Computed values

PBEsol gives S substituting for Te (site 1 of 3) in Pt2Te3 [R-3m] (4.17% S) a density of states N(E) averaged over approximately E<sub>F</sub> ± 0.4 eV of 0.329 states/eV per atom.